{"compound": "bare a-Al₂O₃", "system": "HfCl4 adsorbed on a full inhibitor layer of (dimethylamino)trimethylsilane (bound by SiMe3(NMe2) → SiC4H12N* + CH3*; 0.9 per nm²), cell footprint 1.11 nm²", "method": "HSE06-D3(BJ)//r2SCAN+rVV10", "remark": "not checked against measurements; includes a rearrangement of the surface; one patch of a glass that a learned potential made", "non-dissociative adsorption energy (negative if bound) [eV]": -2.68}
{"compound": "a-TiO₂ substrate with 4.1 OH per nm² after the Ru(PhEt)(Et-chd) precursor has reacted with a surface O-H group to give bound O-Ru(PhEt)(Et-chd·H)", "system": "H2 adsorbed, cell footprint 1.46 nm²", "method": "r2SCAN+rVV10", "remark": "not checked against measurements; one patch of a glass that a learned potential made; the precursor's own reaction is doubtful", "non-dissociative adsorption energy (negative if bound) [eV]": -0.09}
{"compound": "a-Ta₂O₅ (4.7 OH/nm²) bearing O-MoF₅* from O-H* + MoF₆ → O-MoF₅* + HF", "system": "H2 adsorbed, cell footprint 1.27 nm²", "method": "optB88-vdW//r2SCAN+rVV10", "remark": "not checked against measurements; one patch of a glass that a learned potential made; the precursor's own reaction is doubtful; the slab has a lower form", "non-dissociative adsorption energy (negative if bound) [eV]": -0.10}
{"compound": "clean Ru(0001)", "system": "trichloro(cyclopentadienyl)hafnium adsorbed on a full inhibitor layer of acetylacetone (enol) (bound by Hacac → C5H7O2* + ½ H2; 2.5 per nm²), less one molecule per cell,, cell footprint 1.57 nm²", "method": "r2SCAN+rVV10", "remark": "not checked against measurements", "non-dissociative adsorption energy (negative if bound) [eV]": -1.38}
{"compound": "amorphous Si₃N₄ with surface densities of 4.3 NH₂ and 4.3 NH per nm²", "system": "bis(tert-butylimido)bis(dimethylamido)molybdenum adsorbed on a full inhibitor layer of acetylacetone (enol) (bound by Hacac + NH2* → C5H7O2* + NH3; 3.4 per nm²), less one molecule per cell,, cell footprint 1.16 nm²", "method": "rev-vdW-DF2//r2SCAN+rVV10", "remark": "not checked against measurements; crowded by its periodic images; one patch of a glass that a learned potential made; the slab has a lower form", "non-dissociative adsorption energy (negative if bound) [eV]": -0.79}
{"compound": "bare CoSi2(111), ending in a Si-Co-Si trilayer", "system": "butanethiol adsorbed, 1.10 nm² cell", "method": "RPBE//r2SCAN+rVV10", "remark": "not checked against measurements", "non-dissociative adsorption energy (negative if bound) [eV]": -0.16}
{"compound": "monoclinic ZrO₂(-111), hydroxylated (4.5 bridging OH per nm²)", "system": "H2 adsorbed on a full inhibitor layer of butanethiol (bound by BuSH + OH* → C4H9S* + H2O; 3.0 per nm²), cell footprint 1.33 nm²", "method": "rev-vdW-DF2//r2SCAN+rVV10", "remark": "r2SCAN+rVV10 missed its lab check on layers' densities and losses; the reference surface relaxed to a lower form", "non-dissociative adsorption energy (negative if bound) [eV]": -0.06}
{"compound": "clean Mo(110)", "system": "(cyclopentadienyl)indium adsorbed, cell footprint 1.12 nm²", "method": "RPBE//r2SCAN+rVV10", "remark": "not checked against measurements; the adsorbed molecule has a nearly broken bond", "non-dissociative adsorption energy (negative if bound) [eV]": -0.88}
{"compound": "amorphous MoO3 with 4.1 OH per nm² (a model of molybdenum's native oxide)", "system": "MoO2Cl2 adsorbed on a full inhibitor layer of (dimethylamino)trimethylsilane (bound by SiMe3(NMe2) + H* → SiC3H9* + C2H7N; 2.7 per nm²), less one molecule per cell,, 1.46 nm² cell", "method": "r2SCAN+rVV10", "remark": "not checked against measurements; one patch of a glass that a learned potential made", "non-dissociative adsorption energy (negative if bound) [eV]": -0.97}
{"compound": "non-crystalline SiO₂ with 4.1 surface OH groups per square nanometer", "system": "tricarbonyl(trimethylenemethane)ruthenium adsorbed on a full inhibitor layer of tris(dimethylamino)(methyl)silane (bound by SiMe(NMe2)3 + H* → SiC5H15N2* + C2H7N; 1.4 per nm²), cell footprint 1.45 nm²", "method": "optB88-vdW//r2SCAN+rVV10", "remark": "not checked against measurements; one patch of a glass that a learned potential made; the slab has a lower form", "non-dissociative adsorption energy (negative if bound) [eV]": -0.84}
{"compound": "amorphous HfO2 with 6.7 OH per nm²", "system": "H2 adsorbed on a full inhibitor layer of butylphosphonic acid (bound by BuPO3H2 + OH* → PC4H10O3* + H2O; 3.3 per nm²), 1.19 nm² cell", "method": "HSE06-D3(BJ)//r2SCAN+rVV10", "remark": "r2SCAN+rVV10 missed its lab check on layers' densities and losses; one patch of a glass that a learned potential made", "non-dissociative adsorption energy (negative if bound) [eV]": -0.03}
{"compound": "clean W(110)", "system": "(cyclopentadienyl)tris(dimethylamido)hafnium adsorbed on a full inhibitor layer of 1-hexyne (bound by BuCCH → C6H9* + ½ H2; 5.4 per nm²), cell footprint 1.48 nm²", "method": "rev-vdW-DF2//r2SCAN+rVV10", "remark": "not checked against measurements", "non-dissociative adsorption energy (negative if bound) [eV]": -0.53}
{"compound": "W native oxide, modeled as a-WO₃ with 4.1 OH/nm²", "system": "bis(ethylcyclopentadienyl)ruthenium adsorbed on a full inhibitor layer of trimethoxy(propyl)silane (bound by Si(nPr)(OMe)3 + H* → SiC5H13O2* + CH4O; 2.0 per nm²), less one molecule per cell,, cell footprint 1.46 nm²", "method": "optB88-vdW//r2SCAN+rVV10", "remark": "not checked against measurements; one patch of a glass that a learned potential made", "non-dissociative adsorption energy (negative if bound) [eV]": -1.40}
{"compound": "clean (100) surface of TiN", "system": "tricarbonyl(cycloheptatriene)molybdenum adsorbed on a full inhibitor layer of butanal (bound by butanal → C4H7O* + ½ H2; 5.6 per nm²), cell footprint 1.78 nm²", "method": "r2SCAN+rVV10", "remark": "not checked against measurements; its electronic state is in doubt", "non-dissociative adsorption energy (negative if bound) [eV]": -0.61}
{"compound": "OH/H-terminated Si(100)-(2×1) (one of each per dimer, all OH on the same side of the dimer row)", "system": "MoO2Cl2 adsorbed on a full inhibitor layer of (dimethylamino)trimethylsilane (bound by SiMe3(NMe2) + H* → SiC3H9* + C2H7N; 3.4 per nm²), cell footprint 1.18 nm²", "method": "HSE06-D3(BJ)//r2SCAN+rVV10", "remark": "not checked against measurements", "non-dissociative adsorption energy (negative if bound) [eV]": -0.41}
{"compound": "non-crystalline InGaZnO₄ with 6.9 surface OH groups per square nanometer", "system": "tetrakis(dimethylamido)hafnium adsorbed on a full inhibitor layer of (dimethylamino)trimethylsilane (bound by SiMe3(NMe2) + H* → SiC3H9* + C2H7N; 3.4 per nm²), cell footprint 1.16 nm²", "method": "rev-vdW-DF2//r2SCAN+rVV10", "remark": "not checked against measurements; one patch of a glass that a learned potential made; the slab has a lower form", "non-dissociative adsorption energy (negative if bound) [eV]": -0.56}